Computed values

PBE0-D3(BJ)/SMD//B3LYP-D4 with no outer waters and a literature proton hydration energy run on loss of H⁺ from the C3H8NO3⁺ cation to give neutral C3H7NO3 in water, ligand, in any protonation state: L-serinate (remark: the same calculation in ωB97M-V/SMD missed its lab check; the method's mean absolute error on like measurements is 3.8 log units) finished: pK_a at 25 °C = 2.1
optB88-vdW//rev-vdW-DF2 run on SiCl3N(CH3)2 adsorbed on the Si-terminated (10-11) surface of hexagonal MoSi2 (remark: the same calculation in rev-vdW-DF2 missed its lab check) finished: energy of adsorption (negative = exothermic) = -0.80 eV, formation energy w.r.t. CH4(g), NH3(g), SiH4(g), HCl(g) and H2(g) = -2.02 eV
r²SCAN run on β-Si3N4 (P63/m), O on N's site next to a vacancy of N, charge 0, on the N site with 3 Si at 1.73 Å and the N site with 3 Si at 1.73 to 1.74 Å (remark: such values missed their lab check) finished: N 1s BE shift vs. defect-free bulk in the initial-state approximation (single atom 4.2 Å from the defect centre, higher-valued of 2 environments at this distance) = -0.05 eV
harmonic transition-state theory on rev-vdW-DF2 run on decomposition of surface-bound SiH2(CH3)2 to surface-bound SiH(CH3)2 and hydrogen adatom on Mo(110) (remark: this method missed its lab check on barriers; it probably has a faster way to split) finished: log10 of the forward rate coefficient in s⁻¹ at 200 °C = 12.7, log10 of the forward rate coefficient in s⁻¹ at 300 °C = 12.7, log10 of the forward rate coefficient in s⁻¹ at 400 °C = 12.7, base-10 logarithm of the per-site reverse rate constant in s⁻¹ at 300 °C and unit coverages = 10.3, log10 of the probability of reaction per surface impingement from the gas at 300 °C = 0.0
LAK on r2SCAN geometries run on In2O3 with an amorphous structure, O atom (of a hydroxyl; neighbours In at 2.19 Å (which has 5 O), In at 2.34 Å (6 O), In at 2.37 Å (6 O); H at 0.992 Å; 0.99 Å from the defect) at interstitial H (charge -1; as a hydroxyl; nearest metals In at 2.6 Å, In at 2.7 Å, In at 3.0 Å, In at 3.2 Å and In at 3.2 Å) (remark: such values missed their lab check; a learned potential made the glass; it may ionize in a larger cell; metals trap two of the electrons, and in HSE06 such forms are almost never as stable as charge +1; includes a lasting rearrangement of the glass; the sign means little, as η is near 1) finished: NQCC C_Q for ¹⁷O = -4.93 MHz, electric field gradient asymmetry parameter = 0.85
B3LYP-D4/C-PCM with 12 explicit outer waters run on [GeF3(OH)3]2- in aqueous media, singlet state, octahedral geometry finished: ⟨d(Ge–F)⟩ = 1.880 Å, average Ge–O(hydroxide) bond length = 1.874 Å, total number of HBs donated to the outer solvating waters = 3, no. of H-bonds accepted from outer H₂O = 8
PBE0-D3(BJ)//ωB97X-D3(BJ) run on gaseous SiF4(thf), name: tetrafluoro(tetrahydrofuran)silicon (remark: not checked against measurements) finished: first vertical ionization energy = 10.72 eV, adiabatic IP (cation fragments into a weakly bound complex) = 9.10 eV
transition-state theory on HSE06-D3(BJ)//r2SCAN+rVV10 run on amorphous SiO2 with 4.1 OH per nm², carrying the product of Ru(chd)(CO)3 → Ru(chd)(CO)2* + CO, reaction Ru(chd)(CO)2* + H2 → Ru(chd)(CO)2(H2) (which leaves the surface), lateral cell area 1.45 nm², under 10 Pa of gas (remark: not checked against measurements; a higher saddle may lie on the way; one patch of a glass that a learned potential made; the precursor's own reaction is doubtful; the slab has a lower form) finished: log10 of net reaction events per site per second at 150 °C, disregarding competing reactions = 1.7, log10 of net reaction events per site per second at 250 °C, disregarding competing reactions = 2.2, log10 of net reaction events per site per second at 350 °C, disregarding competing reactions = 2.6, log10 of net reaction events per site per second at 450 °C, disregarding competing reactions = 2.9
rev-vdW-DF2 run on parallel bilayer of H-MoTe2 midway between AbA BcB and AbA CaC stacking, stacking listed bottom to top, anions in uppercase, under an out-of-plane electric field D/ε0, positive pointing up, fixed atomic positions (remark: not checked against measurements) finished: energy difference ΔE with respect to the AbA BcB stacking order at 2 V/nm = 21.74 meV per unit cell
LDA on r2SCAN geometries run on BeO (P63mc), slip by 1/3[-12-10] on (10-10), between atomic planes 0.78 Å apart, between its closer planes (remark: not checked against measurements) finished: γ_usf, relaxed parallel as well as perpendicular to the slip plane = 2604 mJ/m²
optB88-vdW//rev-vdW-DF2 run on dissociation of adsorbed H2 into 2 H adatoms on Ir(111) with CH2CHCH2 preadsorbed at 1.9 nm⁻², surface cell area 1.03 nm² (remark: not checked against measurements) finished: ΔE of reaction with adsorbates at infinite separation = -0.73 eV
CCSD(T)//PBE0-D3(BJ) run on the gas-phase reaction SiH3(NsBu2) + H2O → SiH2(NsBu2)(OH) + H2 (remark: not checked against measurements; the barrier from the reactants' complex may be much higher) finished: enthalpy of activation at 298 K (one step, relative to separated reactants) = 139.4 kJ/mol